{"formula": "Al/Ga2AsSb (110) interface", "xc": "r2SCAN with HSE06 band edges", "remark": "this method failed a lab check: a barrier's change between two contacts on one III–V crystal; this method failed a lab check: a barrier's change between two nitrides or other such compounds on Si or Ge", "n-SBH [eV]": 0.177, "p-SBH [eV]": 0.235}
{"formula": "Fm-3m Au(110) on Fm-3m Rb2TeCl6(110)", "xc": "r2SCAN+rVV10 with HSE06 band edges", "remark": "this method failed a lab check: a barrier's change between two metals on one substrate", "n-SBH [eV]": 0.543, "p-SBH [eV]": 2.53}
{"formula": "Fm-3m HoS (100) on F-43m GaAs (110)", "xc": "r2SCAN+rVV10 with HSE06 band edges", "remark": "this method failed a lab check: a barrier's change between two metals on one substrate; 4f levels left out", "n-SBH [eV]": 1.01, "p-SBH [eV]": 0.298}
{"formula": "P4/mmm BaNb4O6 (001) on F-43m CdS (100)", "xc": "r2SCAN+rVV10 with HSE06 band edges", "remark": "this method failed a lab check: a barrier's change between two metals on one substrate", "n-SBH [eV]": -0.282, "p-SBH [eV]": 2.39}